Compound, Symmetry, System, Theory, Remark, Result
beta-Si3N4, P63/m, "interstitial H next to interstitial H, in its lowest form at each charge", DD-r2SCAN, the pair may not be bound; not checked against measurements, "defect relaxation volume in charge state +2 at E_F = E_VBM 4.5 Å³; Ω_rel for q = +2 with E_F at the conduction-band minimum 9.1 Å³; change in formation energy per unit tensile biaxial strain in the (001) plane for charge state +2 with the Fermi level at the valence band maximum -167 meV/%; strain sensitivity of the charged-state formation energy at the VBM, q = +2, uniaxial tensile stress along [100], signed per unit tensile strain -48 meV/%"
Al3Y, P63/mmc, off-center Cl on Y's site, DFT (r2SCAN), another form has nearly the same energy, relaxation volume in a 288-site supercell 0.8 Å³; d_min(defect–Al) 2.46 Å; off-centre displacement of the Cl defect atom from its site 0.94 Å; Bader net charge of the chlorine atom forming the defect -1.16 e